* W(110) surface alloy with 25 at.% Mn in the outermost layer: GGA-PBEsol (remark: the added element's arrangement is assumed) d-band center position of Mn in the first atomic layer, with E_F as zero -0.40 eV, d-band center position of W in the first atomic layer, with E_F as zero 0.00 eV